Simulation summary

We ran transition-state theory on HSE06-D3(BJ)//r2SCAN+rVV10 on the reaction Ru(acac)2(CO)2 → Ru(acac)2(CO)* + CO (Ru(acac)2(CO)2 = bis(acetylacetonato)dicarbonylruthenium) at a full inhibitor layer of acetic acid (bound by AcOH + OH* → C2H3O2* + H2O; 3.4 per nm²) on amorphous SiO2 with 4.1 OH per 100 Å² of surface (1.45 nm² slab cell, gas phase at 10 Pa) (remark: not checked against measurements; an unconfirmed saddle; crowded by its periodic images; one patch of a glass that a learned potential made; the separated products may be too high; the slab has a lower form; with estimated vibrations) and found that its log10(net TOF / s⁻¹) at 150 °C, without competing reactions is -16.7, its log10(net TOF / s⁻¹) at 250 °C, without competing reactions is -14.0 and its log10(net TOF / s⁻¹) at 350 °C, without competing reactions is -12.3.

When the reaction Ru(PhEt)(Et-chd) → Ru(PhEt)* + Et-chd* (Ru(PhEt)(Et-chd) = (1-ethyl-1,4-cyclohexadiene)(ethylbenzene)ruthenium) at a full inhibitor layer of butanethiol (bound by BuSH → C4H9S* + ½ H2; 5.7 per nm²) on pristine Ru(0001) (1.57 nm² slab cell, gas phase at 10 Pa) is calculated with transition-state theory on optB88-vdW//r2SCAN+rVV10 (remark: not checked against measurements; a surface atom is drawn up, over an unknown barrier; from a constrained structure, not a true saddle; its electronic state is in doubt; the final products' energy is unknown; with estimated vibrations), the log10(net TOF / s⁻¹) at 150 °C, without competing reactions is -79.1, the log10(net TOF / s⁻¹) at 250 °C, without competing reactions is -64.0 and the log10(net TOF / s⁻¹) at 350 °C, without competing reactions is -53.8.

We ran transition-state theory on HSE06-D3(BJ)//r2SCAN+rVV10 on the reaction O-H* + HfCp(NMe2)3 → O-Hf(C5H5)(NMe2)2* + HNMe2 (HfCp(NMe2)3 = (cyclopentadienyl)tris(dimethylamido)hafnium) at a full inhibitor layer of 2,2,6,6-tetramethyl-3,5-heptanedione (enol) (bound by Hthd + OH* → C11H19O2* + H2O; 1.7 per nm²), less one molecule per cell, on amorphous HfO2 with 6.7 OH per nm² (1.19 nm² cell, gas at 10 Pa) (remark: not checked against measurements; one patch of a glass that a learned potential made; with estimated vibrations) and found that its log10(net TOF / s⁻¹) at 150 °C, without competing reactions is 4.1, its log10(net TOF / s⁻¹) at 250 °C, without competing reactions is 4.1 and its log10(net TOF / s⁻¹) at 350 °C, without competing reactions is 3.8.

We ran transition-state theory on ωB97M-V//r2SCAN+rVV10 on the reaction C5H7O2* + H2 → Hacac + H* at a full inhibitor layer of acetylacetone (enol) (bound by Hacac + NH2* → C5H7O2* + NH3; 3.4 per nm²) on amorphous Si3N4 with surface densities of 4.3 NH2 and 4.3 NH per nm² (1.16 nm² slab cell, gas phase at 10 Pa) (remark: r2SCAN+rVV10 missed its lab check on layers' densities and losses; a higher saddle may lie on the way; its edge-sharing tetrahedra may be unusually reactive; one patch of a glass that a learned potential made; the loss may only thin the layer; the slab has a lower form) and found that its log10(net TOF / s⁻¹) at 150 °C, without competing reactions is -24.3, its log10(net TOF / s⁻¹) at 250 °C, without competing reactions is -19.2, its log10(net TOF / s⁻¹) at 350 °C, without competing reactions is -15.7 and its log10(net TOF / s⁻¹) at 450 °C, without competing reactions is -13.1.

We ran transition-state theory on rev-vdW-DF2//r2SCAN+rVV10 on the reaction [CH2O]* + Mo(PhEt)2 → [CH2O]Mo(PhEt)* + PhEt (Mo(PhEt)2 = bis(ethylbenzene)molybdenum) at a full inhibitor layer of trimethoxy(propyl)silane (bound by Si(nPr)(OMe)3 → SiC5H13O2* + CH2O* + ½ H2; 2.0 per nm²) on pristine W(110) (1.48 nm² slab cell, gas phase at 10 Pa) (remark: not checked against measurements; from a constrained structure, not a true saddle; the true top may be higher; with estimated vibrations) and found that its log10(net TOF / s⁻¹) at 150 °C, without competing reactions is -18.9, its log10(net TOF / s⁻¹) at 250 °C, without competing reactions is -15.9 and its log10(net TOF / s⁻¹) at 350 °C, without competing reactions is -13.7.

We ran transition-state theory on HSE06-D3(BJ)//r2SCAN+rVV10 on the reaction [C6H5O]* + MoCl5 → Cl* + [C6H5O]MoCl4 at a full inhibitor layer of phenol (bound by phenol + OH* → C6H5O* + H2O; 3.6 per nm²) on amorphous Al2O3 with 7.2 OH per 100 Å² of surface (1.11 nm² slab cell, gas phase at 10 Pa) (remark: not checked against measurements; from a constrained structure, not a true saddle; its electronic state is in doubt; one patch of a glass that a learned potential made; the constraint may raise the top; the products lie above the transition state; the slab has a lower form; with estimated vibrations) and found that its log10(net TOF / s⁻¹) at 250 °C, without competing reactions is -5.5, its log10(net TOF / s⁻¹) at 400 °C, without competing reactions is -4.8 and its log10(net TOF / s⁻¹) at 550 °C, without competing reactions is -4.4.